First-principles data

Crystal	Symmetry	System	Method	Enthalpy relative to the I4/mmm phase [meV atom⁻¹]
stishovite (SiO2)	P42/mnm	at 6 GPa	BKS (force field)	-523.3